Calculated properties

compound & symmetry & system & theory & result \\
\hline
trigonal ordered Ta$_{0.5}$Nb$_{0.5}$C & P-3m1 & oxygen substitutional on carbon (OC) (next to 4 Nb and 1 Ta), 6.25% O & DFT (r2SCAN) & a 3.696 Å; unit cell dimension c 8.857 Å; ⟨d⟩ from the doped site to its 5 NNs 2.215 Å; volumetric strain based on volume per atom -0.149 % \\
monoclinic Cs$_2$PbZn$_2$S$_4$ & C2/m & antimony substitutional on sulfur (SbS) (3-fold site), 1 in 12 & DFT (r2SCAN) & a 16.08 Å; b 4.127 Å; unit cell dimension c 8.232 Å; ⟨d⟩ from the doped site to its 3 NNs 2.703 Å; volumetric strain based on volume per atom 2.303 % \\
monoclinic LaCoN$_3$ & C2/m & - & DFT (r2SCAN) & a 10.71 Å; b 4.046 Å; unit cell dimension c 7.446 Å; ρ 5.071 g/cm^3; mean NN distance 1.654 Å; cell angle beta (conventional cell) 103.1 ° \\
orthorhombic LaNi$_2$Al$_5$ & Immm & manganese substitutional on nickel (MnNi), 1 in 8 & DFT (r2SCAN) & a 4.017 Å; b 7.070 Å; unit cell dimension c 9.671 Å; ⟨d⟩ from the doped site to its 7 NNs 2.515 Å; volumetric strain based on volume per atom 0.996 % \\
MgSc2N & P63/mmc & - & DFT (r2SCAN) & a 3.231 Å; unit cell dimension c 15.79 Å; ρ 2.983 g/cm^3; mean NN distance 2.474 Å; smallest interatomic separation 2.222 Å \\
tetragonal ZrPtIn$_5$ & P4/mmm & copper substitutional on platinum (CuPt), 1 in 4 & DFT (r2SCAN) & a 4.616 Å; unit cell dimension c 7.261 Å; ⟨d⟩ from the doped site to its 8 NNs 2.728 Å; volumetric strain based on volume per atom -0.417 % \\
Ti6TaIn5 & Cmmm & Sn substituting for In (site 1 of 3), 20% Sn & DFT (r2SCAN) & a 4.221 Å; b 12.90 Å; unit cell dimension c 8.290 Å; ⟨d⟩ from the doped site to its 12 NNs 3.023 Å; volumetric strain based on volume per atom 0.503 % \\
LaRu2Ga3 & P6/mmm & Ge substituting for Ga, 1 in 18 & DFT (r2SCAN) & a 5.523 Å; unit cell dimension c 4.057 Å; ⟨d⟩ from the doped site to its 8 NNs 2.665 Å; volumetric strain based on volume per atom 0.056 % \\